DFT results

transition-state theory on rev-vdW-DF2//r2SCAN+rVV10 predicts that MoO2Cl2 adsorbed on a full inhibitor layer of (dimethylamino)trimethylsilane (bound by SiMe3(NMe2) → SiC5H14N* + ½ H2; 1.9 per nm²), less one molecule per cell, on pristine Ru(0001) (1.57 nm² cell) (remark: not checked against measurements; with estimated vibrations) has a Arrhenius activation energy of molecular desorption (400 °C) of 2.96 eV, a log10 of the rate constant of molecular desorption in s⁻¹ (250 °C) of -11.1, a log10 of the rate constant of molecular desorption in s⁻¹ (400 °C) of -4.7 and a log10 of the rate constant of molecular desorption in s⁻¹ (550 °C) of -0.7.
transition-state theory on ωB97M-V//r2SCAN+rVV10 gives bis(cyclopentadienyl)ruthenium adsorbed on a full inhibitor layer of trimethoxy(propyl)silane (bound by Si(nPr)(OMe)3 + H* → SiC5H13O2* + CH4O; 2.8 per nm²), less one molecule per cell, on a-SiO2 with an OH site density of 4.1 sites/nm² (1.45 nm² cell) (remark: not checked against measurements; one patch of a glass that a learned potential made; the slab has a lower form; with estimated vibrations) a Arrhenius activation energy of molecular desorption (250 °C) of 0.70 eV, a log10 of the rate constant of molecular desorption in s⁻¹ (150 °C) of 8.0, a log10 of the rate constant of molecular desorption in s⁻¹ (250 °C) of 9.6 and a log10 of the rate constant of molecular desorption in s⁻¹ (350 °C) of 10.7.
transition-state theory on HSE06-D3(BJ)//r2SCAN+rVV10 predicts that PCl3 adsorbed on non-crystalline Si3N4 with 4.3 surface NH2 and 4.3 surface NH per square nanometer (1.16 nm² cell) (remark: not checked against measurements; one patch of a glass that a learned potential made; the adsorbed molecule has a nearly broken bond; the slab has a lower form) has a Arrhenius activation energy of molecular desorption (250 °C) of 0.95 eV, a log10 of the rate constant of molecular desorption in s⁻¹ (150 °C) of 5.5, a log10 of the rate constant of molecular desorption in s⁻¹ (250 °C) of 7.7, a log10 of the rate constant of molecular desorption in s⁻¹ (350 °C) of 9.1 and a log10 of the rate constant of molecular desorption in s⁻¹ (450 °C) of 10.2.
transition-state theory on r2SCAN+rVV10 predicts that HfI4 adsorbed on a full inhibitor layer of butanethiol (bound by BuSH → C4H9* + S* + ½ H2; 2.7 per nm²), less one molecule per cell, on pristine W(110) (1.48 nm² cell) (remark: not checked against measurements; with estimated vibrations) has a Arrhenius activation energy of molecular desorption (250 °C) of 3.51 eV, a log10 of the prefactor of molecular desorption in s⁻¹ (250 °C) of 18.8, a log10 of the rate constant of molecular desorption in s⁻¹ (150 °C) of -23.0, a log10 of the rate constant of molecular desorption in s⁻¹ (250 °C) of -15.0 and a log10 of the rate constant of molecular desorption in s⁻¹ (350 °C) of -9.6.